First-principles data

Q: What does r2SCAN on r2SCAN+rVV10 geometries give for a surface Si atom (bonded to 3 Ge, and to N of the adsorbate; 0.4 Å below the adsorbate-free surface's top heavy atom) beside reacted Sn(NMe2)4 (split into C6H18N3Sn (on Ge and Si) and C2H6N (on Si)) on bare Si0.5Ge0.5(100), with buckled dimers (p(2×2)) (coverage 0.82 per nm²) (remark: one random arrangement of the alloy; other products may be lower)?
A: The Bader charge on Si in the ground state is 1.12 e and the Bader charge on Si in the core-hole state, including the charge of the hole is 0.34 e.

Q: What does r2SCAN give for a gold-for-silicon substitution in β-trisilicon tetranitride in P6₃/m, No. 176 (charge -3, atom: Si with 4 N at 1.62 to 1.77 Å, 3.5 Å from the defect)?
A: The ground-state Bader charge of Si is 3.07 e and the change in Si Bader charge relative to the perfect crystal is -0.01 e.